{"compound": "Zr2N2Te", "space_group": "P-3m1", "method": "PET-OMat, on slabs that it relaxed and DFT didn't", "mean surface energy of the equilibrium shape, from slabs that a learned potential alone relaxed [J/m²]": 0.60, "share of the equilibrium shape on its main form of face, from slabs that a learned potential alone relaxed [%]": 42, "flatness of the equilibrium shape, from slabs that a learned potential alone relaxed": 1.51, "elongation of the equilibrium shape, from slabs that a learned potential alone relaxed": 1, "sphericity of the equilibrium shape, from slabs that a learned potential alone relaxed": 0.87}